First-principles data

Q: What does ωB97M-V//ωB97X-D3(BJ) give for the gas-phase dissociation SnClI3⁻ → SnI3⁻ + Cl (remark: not checked against measurements)?
A: The dissociation energy D_0 is 2.22 eV.

Q: What does HSE06 + Boltzmann transport with a constant mean free path give for Hf2Ag (I4/mmm, tetragonal) (structure optimized with r2SCAN) (remark: the same calculation in r2SCAN missed its lab check)?
A: The apparent carrier conc. n_Hall at 295 K (from magnitude of avg. RH) is 1.29 ×10²² cm⁻³ and the 295 K Hall mobility per nm of MFP is 2.23 cm²/(V s).

Task: estimate the B2GP-PLYP-D3(BJ)//ωB97X-D3(BJ) result for gaseous Rh(SiH3)(CO)4 (name: tetracarbonyl(silyl)rhodium) (remark: not checked against measurements).
Answer: vertical ionization potential 9.25 eV, adiabatic ionization energy 8.31 eV, EA_ad 0.90 eV and vertical detachment energy of the anion 1.78 eV

Task: estimate the r²SCAN-D4//ωB97X-D3(BJ) result for the gas-phase abstraction CuI + H → Cu + HI (remark: the same calculation in ωB97M-V missed its lab check on activation energies; the saddle lies below the separated products).
Answer: ΔH‡(298 K) relative to separated reactants on the doublet surface -69.9 kJ mol⁻¹